{"formula": "adsorbed H atom (H_ad) on free-standing monolayer 1T-HfSe2", "xc": "dielectric-dependent range-separated hybrid r²SCAN", "remark": "the same atoms are lower as another defect; such values missed their lab check", "(+1/-1) defect level above the top of the valence band [eV]": 1.38, "(+1/-1) defect level below the bottom of the conduction band [eV]": 0.67, "ε(+1/-1) vs. vacuum [eV]": -5.11}
{"formula": "AlCl3/(2×2)-O/Pt(111) with a quarter monolayer of fcc-site O", "case": "non-dissociative adsorption, θ = 0.94 nm⁻²", "xc": "vdW-DF2", "remark": "not checked against measurements", "E_ad referenced to 0.5 Al2Cl6 [eV]": -1.06}
{"formula": "monoclinic ZrO2", "case": "C atom occupying an O lattice site, at the 4e position, surrounded by 3 zirconium and 1 oxygen atoms averaging 2.21 Å away", "xc": "DD-RSH-CAM", "remark": "this charge state isn't settled", "minimum C–Zr interatomic distance in charge state -1 [Å]": 2.10, "magnitude of the C displacement from its lattice site for defect charge -1 [Å]": 0.24, "minimum C–Zr interatomic distance in charge state -2 [Å]": 2.01, "magnitude of the C displacement from its lattice site for defect charge -2 [Å]": 0.19}
{"formula": "C", "sg": "Fd-3m", "case": "Ce on C's site, neutral", "xc": "HSE06 (partly with r²SCAN force constants) + T-matrix and Boltzmann transport", "remark": "the same calculation in r2SCAN missed its lab check; rough, as it's largely extrapolated to long waves; from a small supercell, whose images affect the defect strongly", "lattice thermal conductivity at 300 K for a defect concentration of 1 × 10²¹ cm⁻³ [W/m·K]": 82.7}
{"formula": "an isolated pair of neutral Cd and Te atoms", "case": "lowest electronic state found, head-on collision, by centre-of-mass energy", "xc": "scalar-relativistic MP2", "remark": "not checked against measurements; less sure, as one determinant describes the pair poorly", "turning-point distance for a collision energy of 300 eV [Å]": 0.990, "turning-point distance for a collision energy of 1000 eV [Å]": 0.728}
{"formula": "low-density SiO2 glass", "case": "one NH3 molecule", "xc": "transition-state theory on r²SCAN on r²SCAN+rVV10 geometries", "remark": "not checked against measurements; the glass is a bond-switching model; may hold only below about 10^2 Pa; uncertain by an order of magnitude or more; a real film may be far more permeable; in some cells the top is approximate, as no saddle converged, or what the saddle joins is unconfirmed, or a lower path may be missing, or one of the path's saddles is unconfirmed, so the barrier may be too low", "log10 of the permeation coefficient in mol/(m·s·Pa) (low-pressure limit, 25 °C, median of 5 cells)": -16.0}
{"formula": "HgIn", "sg": "R-3m", "case": "crystal structure from r2SCAN", "xc": "LAK + Boltzmann transport with a constant mean free path", "remark": "the same calculation in r2SCAN missed its lab check", "low-field ordinary Hall constant at 295 K for a field applied along the a direction (positive if hole-like) [×10⁻¹⁰ m³/C]": -0.406, "low-field ordinary Hall coefficient R_H at 295 K for B ∥ c [×10⁻¹⁰ m³/C]": -0.456, "ordinary Hall coefficient R_0 in the weak-field limit at 295 K, averaged over directions (negative for electron-like carriers) [×10⁻¹⁰ m³/C]": -0.422}
{"formula": "gas-phase reaction SnH2(AsH3) → SnH2 + AsH3", "xc": "a collision-limit estimate on r²SCAN-D4//PBE0-D3(BJ)", "remark": "not checked against measurements", "log10(k∞,max/s⁻¹) at 200 °C": 9.5, "log10(k∞,max/s⁻¹) at 300 °C": 10.6, "log10(k∞,max/s⁻¹) at 400 °C": 11.4}
{"formula": "N on O's site in amorphous InGaZnO4 of low density (4.75 g/cm³)", "case": "Fermi level at the conduction band minimum, against ½N2 and ½O2", "xc": "hybrid DFT (HSE06)", "remark": "a learned potential made the glass; not checked against measurements, and a related check on crystals missed; a single hole may be bound too weakly", "formation energy standard deviation among defect sites, charge 0 [eV]": 0.21}
{"formula": "Ir", "case": "diffusion of the Nb_Ir-Va_Ir complex, path: the lowest for long-range travel", "xc": "DFT (PBEsol)", "remark": "a rival form or path lies close; this method missed its lab check", "pressure derivative of the migration barrier, dE_m/dP [Å³]": 3.2, "strain derivative of the migration barrier for biaxial strain in the (111) plane (tensile positive), minimum over orientations [meV/%]": -166, "highest slope of migration energy vs. tensile biaxial strain in the (111) plane among hop orientations [meV/%]": -64, "minimum strain derivative of the migration barrier over orientations, uniaxial stress along [100] (tensile strain positive) [meV/%]": -205, "max. dE_m/dε over orientations (uniaxial stress ∥ [100], tensile ε > 0) [meV/%]": 77}
{"formula": "adsorbed SiH3Cl on tetragonal MoSi2(112) (Si termination, Si precoverage 16.9 nm⁻²)", "case": "slab area 1.24 × 10⁻¹⁴ cm² per cell", "xc": "optB88-vdW//rev-vdW-DF2", "remark": "the same calculation in rev-vdW-DF2 missed its lab check on clean surfaces; the surface itself rearranges; the layer rearranges into a lower form than its reference; the layer has a lower arrangement that the search missed", "adsorbate binding energy (negative = attractive) [eV]": -0.44, "change in adsorption energy relative to the clean surface (positive = weaker binding) [eV]": -0.05}
{"formula": "*CH3N(CH3)CH2CN(CH3)CH3 → *CH3N(CH2)CH2CN(CH3)CH3 + *H over Co(0001)", "xc": "rev-vdW-DF2", "remark": "this method missed its lab check", "transition-state energy relative to the adsorbed reactant [eV]": 0.73}
{"formula": "clean amorphous Al2O3 surface", "case": "surface Al atom (bonded to 3 O, and to Cl of the adsorbate; 0.2 Å below the adsorbate-free surface's top heavy atom) beside intact adsorbed AlMe2Cl, adsorbate coverage of 0.90 per nm²", "xc": "r²SCAN ΔSCF on r²SCAN+rVV10 geometries", "remark": "its lab check passed, but had no case like this; one small patch, and a learned potential made the glass; its calibration, in a metal, may not carry over; at best metastable, as a reacted form is lower", "Al 2p3/2 binding energy (referenced to the vacuum level of the adsorbate-free surface, calibrated to one measured line) [eV]": 80.04}
{"formula": "polar o-Hf0.5Zr0.5O2 with 6.25% of the cations replaced by Dy and 1.56% of the O sites left vacant as compensation", "case": "cell and ions relaxed to zero stress, single Hf15Zr15Dy2O63 SQS cell", "xc": "r²SCAN+rVV10", "remark": "not checked against measurements", "tr(ε_∞)/3": 4.83}
{"formula": "F⁻-induced Ge–Si bond scission in the SiGe model cluster GeHF2-SiH3 in water", "case": "associative attack at 1 molar etchant, with 3 more water molecules included explicitly", "xc": "ωB97M-V/C-PCM//B3LYP-D4", "remark": "this method missed its lab check", "Gibbs energy ΔG of the 2-fold H-transfer transition state TS4 referenced to the separate reactants at 25 °C [kJ mol⁻¹]": 120.3, "ΔG of the product complex vs. separated reactants (25 °C) [kJ mol⁻¹]": -39.5}
{"formula": "amorphous mixed oxide of indium, gallium and zinc in the atomic proportions 2:1:3", "case": "In atom (neighbours O at 2.08, 2.10, 2.14, 2.19 and 2.20 Å; nearest metal In at 3.13 Å; 2.27 Å from the defect) at an O vacancy (charge +1; the missing O was bonded to 2 In and 1 Zn; nearest metals In at 2.1 Å, In at 2.3 Å, Zn at 2.3 Å, In at 3.0 Å and In at 3.2 Å)", "xc": "LAK on r²SCAN geometries", "remark": "not checked against measurements; a learned potential made the glass; the isotropic part lacks core polarization; this form is never the stable one in HSE06", "¹¹⁵In Fermi contact hyperfine coupling [MHz]": 21.8, "A_min(¹¹⁵In) (hyperfine principal value of smallest magnitude) [MHz]": 13.1, "A_mid(¹¹⁵In) (hyperfine principal value of intermediate magnitude) [MHz]": 14.6, "¹¹⁵In hyperfine coupling tensor principal component (largest in magnitude) [MHz]": 37.8}